HSE06 on r2SCAN geometries gives an In atom (bonded to 5 O at 2.07 to 2.28 Å) in low-density non-crystalline InGaZnO4 (mass density 5.53 g/cm³) (quenched structure 2, no defects) (remark: such values missed their lab check, which had only other elements; a learned potential made the glass; the sign means little, as η is near 1) a ¹¹⁵In quadrupolar coupling constant C_Q of -102 MHz.